## Si(OEt)4 adsorbed on bare Si(100), with buckled dimers (p(2×2)), coverage 0.85 per nm², reacted: split into SiC6H15O3 (on Si) and C2H5O (on Si), 1 Si-O and 1 C-H bonds opened and 1 Si-H bond formed
RPBE-D3//r2SCAN+rVV10 results
remark: the same calculation in r2SCAN+rVV10 missed its lab check; other products may be lower
reactive adsorption energy from the gas (negative if exothermic): -1.71 eV

## NO adsorbed on the α-cristobalite SiO2 (101) surface with 2.4 OSiMe3 nm⁻² and 2.4 OH nm⁻², coverage 0.61 per nm², reacted: CH3NO (with CH3 from the surface, on Si)
RPBE-D3//r2SCAN+rVV10 results
remark: not checked against measurements; one of several forms of this termination; other products may be lower
reactive adsorption energy from the gas (negative if exothermic): -0.77 eV